| compound | case | theory | remark | zero-point correction to the forward barrier (with hydrogen) [eV] | zero-point correction to the forward barrier (with deuterium) [eV] | zero-point correction to the reverse barrier (with hydrogen) [eV] | zero-point correction to the reverse barrier (with deuterium) [eV] | zero-point correction to the reaction energy (with hydrogen) [eV] | zero-point correction to the reaction energy (with deuterium) [eV] |
|---|---|---|---|---|---|---|---|---|---|
| an In dangling bond (backed by two P and one O) near the interface of HfO2 on In-terminated InP(001) | 0.9 Å into the InP from interface 2, the lower cation-terminated (001) face of InP against HfO2, total charge 0, reaction: among the atoms of In• + H2O, a step that breaks In-P and O-H and forms In-H and Hf-O | r²SCAN | one path at one site in one model; a more direct path may be much lower; the products have a lower arrangement; only H's modes are counted; not checked against measurements | -0.204 | -0.144 | -0.034 | -0.024 | -0.170 | -0.120 |
| a regular O atom near the interface of SiO2 on Si0.5Ge0.5(001) strained to Si | 0.5 Å into the amorphous SiO2 from interface 2, total charge +1, reaction: H in a bond of the channel → H on the interface's O | r²SCAN | one path at one site in one model; more than one step, with one saddle converged; only H's modes are counted; not checked against measurements | -0.094 | -0.066 | -0.195 | -0.138 | 0.102 | 0.072 |
| O vacancy near the interface of a SiO2 layer on the polar faces of Al0.25Ga0.75N | 5.9 Å into the amorphous SiO2 from interface 1, the metal face, (0001), of Al0.25Ga0.75N against SiO2, total charge +1, reaction: among the atoms of Si-H-Si, a step that breaks O-Si and Si-H and forms Ga-O and O-H | r²SCAN | one path at one site in one model; a more direct path may be much lower; may include a change elsewhere in the stack; only H's modes are counted; not checked against measurements | -0.102 | -0.072 | -0.158 | -0.112 | 0.056 | 0.040 |
| N(Si)2(Ga) dangling-bond defect near the interfaces of Si3N4 with the polar faces of Al0.25Ga0.75N | 1.1 Å into the amorphous Si3N4 from interface 1, the metal face, (0001), of Al0.25Ga0.75N against Si3N4, total charge +1, reaction: N-H + H on an anion → bare N + H2 | r²SCAN | one path at one site in one model; the H2 is bound to the site; more than one step, with one saddle converged; only H's modes are counted, with one too many at the saddle; not checked against measurements | -0.186 | -0.131 | -0.021 | -0.015 | -0.165 | -0.117 |